DFT results

compound, case, functional, remark, nuclear quadrupole coupling constant C_Q of ⁷¹Ga [MHz]
low-density a-InGaZnO₄ (ρ = 4.75 g/cm³), "Ga atom (bonded to 4 O at 1.83 to 1.90 Å), defect-free, quenched sample 7", r²SCAN with semicore states, such values missed their lab check; a learned potential made the glass, -19.9